Calculated properties

| Formula | Space group | Method | Remark | K0 [GPa] |
|---|---|---|---|---|
| Fr2H4Pt | I4/mmm | HSE06 | - | 12 |
| Co2Cu2In3Sb3 | P3m1 | r2SCAN | - | 89 |
| In3S4 | C2/m | PBEsol | - | 54 |
| rock-salt yttrium mononitride | Fm-3m | WC | - | 171 |
| B4CrFe | P6/mmm | PET-OMat-S (machine-learned potential) | - | 249 |
| RuNi2Pt2Pd | I4mm | PET-OMat-S (machine-learned potential) | - | 219 |
| Co2Hf3Ni3 | P-62m | SevenNet-0 (machine-learned potential) | doubtful: it relaxed to a cell whose proportions differ from the given one's by over 8% | 165 |
| YFeIrSi2 | I-4m2 | HSE06 | - | 169 |